DFT results

We ran MACE-MPA-0 (machine-learned potential) on HfCr6P4 (P-6m2) (remark: without LO-TO splitting) and found that its top optical phonon is 373 cm-1.